Crystal & Space group & Theory & Remark & Result \\
\hline
Cd(0001)/NbP(101) interface & - & r2SCAN+rVV10 & - & work of separation 1.48 J m-2; smallest cross-interface atomic separation 2.64 Å; contact potential across the interface -0.644 eV \\
Bi2Se3(0001)/KrF2(211) interface & - & r2SCAN+rVV10 & - & work of separation 0.0889 J m-2; smallest cross-interface atomic separation 2.94 Å; interface dipole -0.245 eV \\
SnSe2(0001) deposited on GaAs(111)B & - & r2SCAN+rVV10 with HSE06 band edges & - & valence band offset ΔEv (positive if lower in the substrate) -0.959 eV; conduction band offset ΔEc (positive if lower in the substrate) -0.996 eV \\
Ge(110)/AgCoO2(10-10) interface & - & r2SCAN+rVV10 & - & work of separation 1.32 J m-2; smallest cross-interface atomic separation 1.90 Å; interface dipole -0.0687 eV \\
AlB2(0001)/Zr3GeO8(101) interface, coincidence cell 2 & - & r2SCAN+rVV10 & this method failed a lab check: work of separation & work of separation 1.53 J m-2 \\
monoclinic Al2O3(100) deposited on InAs(110) & - & r2SCAN+rVV10 with HSE06 band edges & - & valence band offset ΔEv (positive if lower in the substrate) -2.78 eV; conduction band offset ΔEc (positive if lower in the substrate) 3.56 eV \\
hexagonal C(0001)/MgCN2(01-12) interface & - & r2SCAN+rVV10 & this method failed a lab check: work of separation & work of separation 0.312 J m-2 \\
GdVO4(110) deposited on Ca2SnO4(101) & - & r2SCAN+rVV10 with HSE06 band edges & 4f levels left out & valence band offset ΔEv (positive if lower in the substrate) -1.96 eV; conduction band offset ΔEc (positive if lower in the substrate) -1.97 eV \\
P3121 AlPO4(0001) on P63/mmc MgMoN2(0001) & - & r2SCAN+rVV10 with HSE06 band edges & - & valence band offset ΔEv (positive if lower in the substrate) -5.87 eV; conduction band offset ΔEc (positive if lower in the substrate) 0.695 eV \\
F-43m BAs(110) on Fm-3m TbN(100), fit 2 & - & r2SCAN+rVV10 & - & work of separation 0.674 J m-2; smallest cross-interface atomic separation 3.00 Å; interface dipole 0.987 eV \\
TcFeAl & I4mm, no. 107 & r2SCAN & - & K0 176 GPa \\
TeO2(110)/SrWO4(112) interface & - & r2SCAN+rVV10 & - & work of separation 0.773 J m-2; smallest cross-interface atomic separation 2.49 Å; interface dipole -0.441 eV \\
LuPd(111)/fcc Co(111) interface & - & r2SCAN+rVV10 & - & work of separation 3.16 J m-2; smallest cross-interface atomic separation 2.54 Å; contact potential across the interface -1.26 eV \\
Mo2C(010)/ScBO3(10-11) interface & - & r2SCAN+rVV10 & - & smallest cross-interface atomic separation 2.10 Å; interface dipole 0.757 eV \\
Pa-3 RuS2(100) on P-3m1 La2O2S(01-11) & - & r2SCAN+rVV10 with HSE06 band edges & - & valence band offset ΔEv (positive if lower in the substrate) 0.514 eV; conduction band offset ΔEc (positive if lower in the substrate) -1.82 eV \\
TiSi2(010) [Cmcm]/Na2Se(110) interface, coincidence cell 2 & - & r2SCAN+rVV10 & - & smallest cross-interface atomic separation 2.44 Å; interface dipole 1.60 eV \\